Computed values

compound	system	theory	remark	result
Si(100) (2×1) reconstructed surface with every dimer atom capped by one H	reaction Si-H* + MoO2Cl2 → Si-MoO2Cl* + HCl at a full inhibitor layer of butylphosphonic acid (bound by BuPO3H2 + H* → PC4H10O3* + H2; 5.1 per nm²), less one molecule per cell,, 1.18 nm² surface unit cell, gas-phase pressure of 10 Pa	transition-state theory on optB88-vdW//r2SCAN+rVV10	not checked against measurements; a higher saddle may lie on the way; from a constrained structure, not a true saddle; the true top may be higher; with estimated vibrations	log10 of the rate constant of the reaction from the adsorbed state in s⁻¹ (400 °C) -8.5
Si0.5Ge0.5(100)-(2×1), with one H on each dimer atom	reaction Si-H* + Ru(tmm)(CO)3 → Si-Ru(CO)3(tmm·H)* (Ru(tmm)(CO)3 = tricarbonyl(trimethylenemethane)ruthenium), 1.22 nm² cell, gas at 10 Pa	transition-state theory on HSE06-D3(BJ)//r2SCAN+rVV10	r2SCAN+rVV10 missed its lab check on sticking probabilities; from a constrained structure, not a true saddle; one random arrangement of the alloy; with estimated vibrations	log10 of the rate constant of the reaction from the adsorbed state in s⁻¹ (250 °C) -4.9
a-SiO2 slab with 4.1 surface OH per nm²	reaction BuCCH → C6H10(HO)* (in which the surface's Si-O bond parts, with what it took from the surface in brackets; BuCCH = 1-hexyne), 1.45 nm² surface unit cell, gas-phase pressure of 10 Pa	transition-state theory on HSE06-D3(BJ)//r2SCAN+rVV10	r2SCAN+rVV10 missed its lab check on sticking probabilities; one patch of a glass that a learned potential made; the slab has a lower form; with estimated vibrations	log10 of the rate constant of the reaction from the adsorbed state in s⁻¹ (250 °C) -11.5
clean (111) facet of Cu	reaction [C2H3O2]* + MoCl5 → Cl* + [C2H3O2]MoCl4* at a full inhibitor layer of acetic acid (bound by AcOH → C2H3O2* + ½ H2; 6.7 per nm²), 1.48 nm² surface unit cell, gas-phase pressure of 10 Pa	transition-state theory on rev-vdW-DF2//r2SCAN+rVV10	not checked against measurements; a higher saddle may lie on the way; an unconfirmed saddle; the adsorbed precursor is ionized, so this holds only at about one per cell; with estimated vibrations	log10 of the rate constant of the reaction from the adsorbed state in s⁻¹ (400 °C) 3.1
amorphous Si3N4 with 4.3 NH2 and 4.3 NH per nm²	reaction [C2H3O2]* + WF6 → F* + [C2H3O2]WF5 at a full inhibitor layer of acetic acid (bound by AcOH + NH2* → C2H3O2* + NH3; 4.3 per nm²), 1.16 nm² cell, gas at 10 Pa	transition-state theory on rev-vdW-DF2//r2SCAN+rVV10	not checked against measurements; a higher saddle may lie on the way; from a constrained structure, not a true saddle; its edge-sharing tetrahedra may be unusually reactive; one patch of a glass that a learned potential made; the slab has a lower form; with estimated vibrations	log10 of the rate constant of the reaction from the adsorbed state in s⁻¹ (400 °C) 1.6
clean (0001) facet of Ru	reaction TiCl4 → TiCl3* + Cl* at a full inhibitor layer of acetic acid (bound by AcOH → C2H3O2* + ½ H2; 7.6 per nm²), 1.57 nm² surface unit cell, gas-phase pressure of 10 Pa	transition-state theory on optB88-vdW//r2SCAN+rVV10	not checked against measurements; the adsorbed precursor is ionized, so this holds only at about one per cell; the inhibitors move aside, over an unknown barrier; with estimated vibrations	log10 of the rate constant of the reaction from the adsorbed state in s⁻¹ (250 °C) -10.6
clean (110) facet of Mo	reaction MoCl5 → MoCl4* + Cl* at a full inhibitor layer of trichloro(propyl)silane (bound by Si(nPr)Cl3 → SiC3H7* + 3 Cl*; 2.0 per nm²), less one molecule per cell,, 1.54 nm² surface unit cell, gas-phase pressure of 10 Pa	transition-state theory on rev-vdW-DF2//r2SCAN+rVV10	not checked against measurements; an unconfirmed saddle; its electronic state is in doubt; the inhibitors move aside, over an unknown barrier; the reference layer relaxed to a lower form; with estimated vibrations	log10 of the rate constant of the reaction from the adsorbed state in s⁻¹ (400 °C) 10.6
a-Ta2O5 slab with 4.7 surface OH per nm²	reaction O-H* + MoCl5 → O-MoCl4* + HCl at a full inhibitor layer of acetylacetone (enol) (bound by Hacac + OH* → C5H7O2* + H2O; 3.1 per nm²), 1.27 nm² surface unit cell, gas-phase pressure of 10 Pa	transition-state theory on rev-vdW-DF2//r2SCAN+rVV10	not checked against measurements; one patch of a glass that a learned potential made; the slab has a lower form; with estimated vibrations	log10 of the rate constant of the reaction from the adsorbed state in s⁻¹ (400 °C) 3.9
amorphous Al2O3 with 7.2 OH per nm²	reaction imidazole → N2C3H3* + H* (by N-H scission), 1.11 nm² cell, gas at 10 Pa	transition-state theory on rev-vdW-DF2//r2SCAN+rVV10	this method missed its lab check on sticking probabilities; one patch of a glass that a learned potential made; the slab has a lower form; with estimated vibrations	log10 of the rate constant of the reaction from the adsorbed state in s⁻¹ (250 °C) -5.3
clean (110) facet of W	reaction HfCpCl3 → C5H4Cl3Hf* + H* (by C-H scission; HfCpCl3 = trichloro(cyclopentadienyl)hafnium) at a full inhibitor layer of acetylacetone (enol) (bound by Hacac → C5H7O2* + ½ H2; 2.7 per nm²), 1.48 nm² surface unit cell, gas-phase pressure of 10 Pa	transition-state theory on rev-vdW-DF2//r2SCAN+rVV10	not checked against measurements; with estimated vibrations	log10 of the rate constant of the reaction from the adsorbed state in s⁻¹ (250 °C) -16.8
bare TiN(100) slab	reaction iPrOH → C3H7O* + H* (by C-H scission, with the H going to the surface's N; iPrOH = isopropanol), 1.16 nm² surface unit cell, gas-phase pressure of 10 Pa	transition-state theory on rev-vdW-DF2//r2SCAN+rVV10	this method missed its lab check on sticking probabilities; its electronic state is in doubt; with estimated vibrations	log10 of the rate constant of the reaction from the adsorbed state in s⁻¹ (250 °C) 1.9
a-InGaZnO4 slab with 6.9 surface OH per nm²	reaction Ru(EtCp)2 → Ru(EtCp)* + EtCp* (Ru(EtCp)2 = bis(ethylcyclopentadienyl)ruthenium), 1.16 nm² surface unit cell, gas-phase pressure of 10 Pa	transition-state theory on rev-vdW-DF2//r2SCAN+rVV10	this method missed its lab check on sticking probabilities; crowded by its periodic images; one patch of a glass that a learned potential made; the saddle covers only part of the step; the slab has a lower form; with estimated vibrations	log10 of the rate constant of the reaction from the adsorbed state in s⁻¹ (250 °C) -9.6